{"compound": "Au3 Co3 Sn2", "space_group": "R3m, No. 160", "method": "DFT-LDA", "net magnetic moment μ [μB/atom]": 0.43}